r2SCAN+rVV10 predicts that I41/amd Sn(110) on P21/m HfSe3(001) has a shortest interatomic distance across the interface of 2.87 Å and an interfacial dipole energy of -0.502 eV.
r2SCAN+rVV10 predicts that Ba₂ZnSb₂(011) covered by Rb₂S₃(010) has an ideal work of separation (W_sep) of 0.776 J/m2, a shortest interatomic distance across the interface of 2.41 Å and an interfacial dipole energy of -0.400 eV.
r²SCAN gives the (012) surface of BaCu₂Ge (#59) a specific surface energy of 0.87 J/m2.
r2SCAN+rVV10 with HSE06 band edges predicts that I4/mmm Bi2O2Te(103) on F-43m VFeSb(110) has a VBO (Bi₂O₂Te relative to VFeSb) of 0.509 eV and a CBO (Bi₂O₂Te relative to VFeSb) of -0.735 eV.
HSE06 with r2SCAN's spin-orbit shift gives MoTeS/ZrSSe bilayer a theoretical Eg(ZrSSe) of 1.38 eV and a theoretical Eg(MoTeS) of 1.49 eV.
r2SCAN+rVV10 predicts that AcCl₃(10-10) covered by Bi₄Te₃(10-14) has an ideal work of separation (W_sep) of 0.286 J/m2, a shortest interatomic distance across the interface of 3.01 Å and an interfacial dipole energy of -0.101 eV.
r2SCAN+rVV10 predicts that K₂PtCl₆(111) covered by NbP(101) (remark: this method failed a lab check: work of separation) has an ideal work of separation (W_sep) of 1.47 J/m2.
r2SCAN+rVV10 with HSE06 band edges predicts that BaHI(001) deposited on CuGaSe₂(110) has a VBO (BaHI relative to CuGaSe₂) of -0.593 eV and a CBO (BaHI relative to CuGaSe₂) of 1.54 eV.
r2SCAN+rVV10 gives Mo(110) covered by CoGe₂(201) an ideal work of separation (W_sep) of 4.02 J/m2, a shortest interatomic distance across the interface of 2.47 Å and a work function of CoGe₂ minus that of Mo of 0.150 eV.
r2SCAN+rVV10 gives BaWO₄(001) covered by Pd(100) (remark: this method failed a lab check: work of separation) an ideal work of separation (W_sep) of 0.866 J/m2.
r2SCAN+rVV10 predicts that Fm-3m SrS(100) on F-43m CdSe(110), fit 2 has an ideal work of separation (W_sep) of 0.572 J/m2, a shortest interatomic distance across the interface of 2.72 Å and an interfacial dipole energy of -2.04 eV.
Experiment gives the interface of AlAs with ZnSe a valence band offset of 0.2 eV (in size, (001) face, Se-rich interface). HSE06+SOC gives the interface of AlAs with ZnSe, pseudomorphic on Ge(110) a VBO (AlAs relative to ZnSe) of 0.523 eV, a theoretical Eg(AlAs) of 1.97 eV and a theoretical Eg(ZnSe) of 2.32 eV.
r2SCAN+rVV10 with HSE06 band edges predicts that an AlTi₄N₃(0001) contact to GdGaO₃(110) (remark: this method failed a lab check: a barrier's change between two metals on one substrate; 4f levels left out) has a barrier height ΦBn of 2.07 eV and a barrier height ΦBp of 3.75 eV.
r²SCAN predicts that Pt₃Ca in contact with a-Al₂O₃ (remark: a learned potential made the glass; this method failed a lab check: effective work function on HfO₂) has an effective work function of the metal on the dielectric of 4.05 eV.
r2SCAN+rVV10 predicts that Cs₂O(0001) covered by Al(111) (remark: this method failed a lab check: work of separation) has an ideal work of separation (W_sep) of 0.423 J/m2.
r2SCAN+rVV10 predicts that RuSe₂(100) covered by Pt(100) (remark: this method failed a lab check: work of separation) has an ideal work of separation (W_sep) of 2.44 J/m2.